elemental bismuth-I by r2SCAN+rVV10 => mean Bader basin volume V_Bader of Bi 35.5 Å³
monoclinic Gd2MnCrO6 (space group P2_1/c) by r2SCAN+U => V_zz at the Gd nucleus -14.3 ×10²¹ V/m², Gd quadrupolar asymmetry parameter η_Q 0.38, magnitude of the Gd quadrupole coupling constant 440 MHz, maximum gadolinium nuclear quadrupole resonance (NQR) frequency 225 MHz, V_zz at the Cr nucleus -3.38 ×10²¹ V/m², Cr quadrupolar asymmetry parameter η_Q 0.27
CrNi3 (space group I4/mmm) by r²SCAN => mean Bader basin volume V_Bader of Cr 9.6 Å³, mean Bader basin volume V_Bader of Ni 11.4 Å³
Pd2Cu2Al3 (space group R-3m) by r²SCAN => small-sphere absorption in water over the 400–700 nm range 26 μm²/μm³, small-sphere absorption in water over the 700–1350 nm range 3.3 μm²/μm³
C28H22Cd3O20P4 (space group P-1) by r2SCAN + spin-orbit coupling => spin-orbit-induced spin splitting in the valence band 0.00 meV, valence-band spin-splitting coefficient α 0.00 eV Å, conduction-band spin splitting 0.00 meV, spin-splitting coefficient α for conduction electrons 0.00 eV Å
ZrIrSn (space group P-62m) by r²SCAN => bulk resistivity times mean free path along the axis where the product is largest 382 ×10⁻¹⁶ Ω m²
Ti2RuGa2 (space group P4/mbm) by r²SCAN => V_zz at the Ti nucleus -2.21 ×10²¹ V/m², Ti quadrupolar asymmetry parameter η_Q 0.02, magnitude of the Ti quadrupole coupling constant 13.2 MHz, maximum titanium nuclear quadrupole resonance (NQR) frequency 2.83 MHz, V_zz at the Ru nucleus 10.7 ×10²¹ V/m², Ru quadrupolar asymmetry parameter η_Q 0.00
hexagonal lanthanum hexaferrite (space group P6_3/mmc) by r2SCAN+U => avg. Bader charge (La) 2.23 e, avg. Bader charge (Fe) 1.85 e, avg. Bader charge (O) -1.29 e
monoclinic KTlFeCl5 (space group C2/c) by r2SCAN+U+rVV10 => hull distance 65 meV/atom, D_calc 3.39 g/cc, E_form (SOC) -1.332 eV per atom
tetragonal BaAg9In4 (space group I4/mcm) by r²SCAN => Ag–In nearest-neighbor distance 2.80 Å, shortest Ag–Ag distance 2.81 Å, Ba–In nearest-neighbor distance 3.87 Å
rhombohedral MgCdS2 (space group R-3m) by r²SCAN => mean Bader basin volume V_Bader of Mg 5.8 Å³, mean Bader basin volume V_Bader of Cd 16.0 Å³, mean Bader basin volume V_Bader of S 27.1 Å³
orthorhombic LaAgO3 (space group Pbcm) by r²SCAN => V_zz at the Ag nucleus 1.49 ×10²¹ V/m², Ag quadrupolar asymmetry parameter η_Q 0.38, V_zz at the La nucleus -4.85 ×10²¹ V/m², La quadrupolar asymmetry parameter η_Q 0.76, magnitude of the La quadrupole coupling constant 24.1 MHz, maximum lanthanum nuclear quadrupole resonance (NQR) frequency 4.86 MHz